First-principles data

According to HSE, F6 Ge1 Sr1 (space group R-3) has a calculated minimum direct band gap of 8.52 eV. According to GGA-PBEsol, Ga1 K4 N4 Nb1 (space group Pban) has a calculated minimum direct band gap of 1.72 eV. At the r2SCAN+rVV10 level, KSr4Ti2Ta6Ru16Sn8 (space group I4/mmm) shows a cell volume per atom of 20.2 Å³ per atom. According to r²SCAN, Li2 Si1 Zn1 (space group P6₃/mmc) has an incompressibility of 50 GPa. According to r2SCAN+U, Cs1 Li1 Ni12 O18 Sb2 (space group P-1) has an incompressibility of 95 GPa. According to r²SCAN, Pt21 Rh3 Y8 (space group Fm-3m) has a crystal density of 15.55 g/cm³, an energy above the lowest-energy combination of other phases of 17 meV/atom, a cohesive energy of 6.25 eV/atom and an electronic density of states at the Fermi level N(E_F) of 0.70 per eV per atom. According to r²SCAN, Ga1 Hg1 In1 P4 Sn1 (space group I-4) has an ε_∞ (r2SCAN) of 11.51. At the HSE level, Bi1 Ca1 Cl1 O2 (space group Cmcm) shows a calculated minimum direct band gap of 4.88 eV. At the the study of adsorption in HSE06 (starting from r2SCAN's structures) level, the (0001) Al2 N1 Ti2 surface (space group P-3m1) shows a hybrid-DFT (HSE06) adsorption energy for *H of -0.08 eV, a hybrid-DFT (HSE06) adsorption energy for *N of -1.89 eV and a difference in adsorption energies (H minus N) at the HSE06 level of 1.81 eV. According to r²SCAN, the (110) surface of ScTi2N3 (space group P4/nmm) has a surface energy of 1.33 J/m^2. According to r²SCAN, Ni1 Pt2 Rh1 (space group P4/mmm) has a crystal density of 16.46 g/cm³, an energy above the lowest-energy combination of other phases of 20 meV/atom, a cohesive energy of 5.44 eV/atom and an electronic density of states at the Fermi level N(E_F) of 1.17 per eV per atom. According to r²SCAN, Al1 Ge1 O6 Sb1 (space group P4₂nm) has a cell volume per atom of 9.9 Å³ per atom.